Task: estimate the transition-state theory on r2SCAN+rVV10 result for the reaction [C2H3O2]* + Mo(PhEt)2 → [C2H3O2]Mo(PhEt)* + PhEt (Mo(PhEt)2 = bis(ethylbenzene)molybdenum) at a full inhibitor layer of acetic acid (bound by AcOH + OH* → C2H3O2* + H2O; 3.4 per nm²) on amorphous SiO₂ film surface with an areal OH density of 4.1/nm² (1.45 nm² cell, gas at 10 Pa) (remark: not checked against measurements; from a constrained structure, not a true saddle; one patch of a glass that a learned potential made; the slab has a lower form; with estimated vibrations).
Answer: Arrhenius activation energy referenced to the adsorbed state at 250 °C 2.13 eV, log10 of the prefactor of the reaction from the adsorbed state in s⁻¹ at 250 °C 12.7, log10[k(250 °C)/s⁻¹] for the adsorbed precursor state reacting -7.8, log kb (base 10, backward reaction, s⁻¹) at 250 °C 4.3 and lg of the reactive collision probability at the surface at 250 °C -20.6